At the DFT-LDA level, a slab model of the (110) surface of TiNb (film thickness ~10 Å) shows a work function of 4.46 eV.
At the r2SCAN meta-GGA level, Ca8PtIn2 in P-1 shows a density of states within about 0.4 eV of the Fermi level of 0.686 states/eV per atom.
According to PET-OMat-S+D3(BJ) (machine-learned potential), Sn5S6Se4 in C2/m has a bulk modulus of 31 GPa.
At the PET-MAD-S 1.6 (machine-learned potential) level, the (010) surface of Ag5Cu in Cm (8.5 Å film) shows a surface energy of 1.12 J/m².
At the r2SCAN meta-GGA level, the neutral Ga vacancy in Mg3PdGa2Al3 in P31m (supercell size: 27 atoms) shows a density of states within about 0.4 eV of the Fermi level of 0.348 states/eV per atom.
According to r2SCAN meta-GGA, La2AuGe in P4/mmm has a formation energy of -0.82 eV per atom.
According to HSE06 hybrid DFT, the neutral W vacancy in W3Ag in Pm-3m (supercell size: 32 atoms) has a density of states within about 0.4 eV of the Fermi level of 0.471 states/eV per atom.
At the r2SCAN meta-GGA level, a slab model of the (100) surface of TiIrAu (slab thickness of about 13 Å, indexed in the ordered cell, Au atoms nearest the surface replaced with Cu) shows a work function of 4.57 eV.
According to HISS, the (001) facet of YPt4Ge in Pmma (20.5 Å thick layer) has a calculated band gap of 0.00 eV.
According to r2SCAN+rVV10, Mg substituting for Y in YB6 in Pm-3m (1 in 8) has a substitution energy of 3.05 eV.
At the DFT (PBEsol) level, Zr substituting for Ta (next to 3 Ge, 5 Si, 2 Ta and 2 Ti) in Ta2Ti6Si5Ge3 in Pm (1 of 4 replaced) shows a substitution energy of -0.67 eV.
At the HSE06 hybrid DFT level, a slab model of the (010) surface of LaYIrGa (slab thickness of about 10 Å, indexed in the ordered cell, Ga atoms nearest the surface replaced with In) shows a work function of 2.93 eV.